Calculated properties

We ran HSE06 with r2SCAN's spin-orbit shift on W0.75Mo0.25S2/ZrSeS bilayer and found that its calculated lower sheet's gap is 1.376 eV and its calculated upper sheet's gap is 2.048 eV. When HfS2/Cu2WS4 bilayer is calculated with HSE06 with r2SCAN's spin-orbit shift, the calculated lower sheet's gap is 2.485 eV and the calculated upper sheet's gap is 2.007 eV. We ran HSE06 with r2SCAN's spin-orbit shift on PtTe2/HfS2 bilayer (remark: unreliable, as it has next to no gap) and found that its calculated lower sheet's gap is 2.007 eV and its calculated upper sheet's gap is 0.646 eV. We ran HSE06 with r2SCAN's spin-orbit shift on ZrSSe/PtSe2 bilayer and found that its calculated lower sheet's gap is 1.741 eV and its calculated upper sheet's gap is 1.376 eV. We ran HSE06 with r2SCAN's spin-orbit shift on HfNI/W0.5Mo0.5Se2 bilayer and found that its calculated lower sheet's gap is 1.759 eV and its calculated upper sheet's gap is 1.367 eV. We ran HSE06 with r2SCAN's spin-orbit shift on SnSe2/InSe bilayer and found that its calculated lower sheet's gap is 2.388 eV and its calculated upper sheet's gap is 1.452 eV. When SiH/HfNCl bilayer is calculated with HSE06 with r2SCAN's spin-orbit shift, the calculated lower sheet's gap is 3.373 eV and the calculated upper sheet's gap is 2.907 eV. When W0.5Mo0.5Se2/HfS2 bilayer is calculated with HSE06 with r2SCAN's spin-orbit shift, the calculated lower sheet's gap is 2.007 eV and the calculated upper sheet's gap is 1.759 eV. When MoO3/HfSe3 bilayer is calculated with HSE06 with r2SCAN's spin-orbit shift (remark: unreliable, as it has next to no gap), the calculated lower sheet's gap is 1.053 eV and the calculated upper sheet's gap is 3.037 eV. When PtSeS/MoSeTe bilayer is calculated with HSE06 with r2SCAN's spin-orbit shift, the calculated lower sheet's gap is 1.592 eV and the calculated upper sheet's gap is 2.111 eV. When TeO2/phosphorene bilayer is calculated with HSE06 with r2SCAN's spin-orbit shift, the calculated lower sheet's gap is 1.554 eV and the calculated upper sheet's gap is 3.665 eV. When GaS/MgAl2S4 bilayer is calculated with HSE06 with r2SCAN's spin-orbit shift, the calculated lower sheet's gap is 3.018 eV and the calculated upper sheet's gap is 3.297 eV. We ran HSE06 with r2SCAN's spin-orbit shift on HfSeS/MoSSe bilayer and found that its calculated lower sheet's gap is 1.938 eV and its calculated upper sheet's gap is 1.411 eV. When HfSeS/HfSSe bilayer is calculated with HSE06 with r2SCAN's spin-orbit shift, the calculated lower sheet's gap is 1.411 eV and the calculated upper sheet's gap is 1.411 eV. When PtSeTe/W0.5Mo0.5S2 bilayer is calculated with HSE06 with r2SCAN's spin-orbit shift, the calculated lower sheet's gap is 2.051 eV and the calculated upper sheet's gap is 1.131 eV. When W0.75Mo0.25S2/WSeS bilayer is calculated with HSE06 with r2SCAN's spin-orbit shift, the calculated lower sheet's gap is 1.904 eV and the calculated upper sheet's gap is 2.048 eV.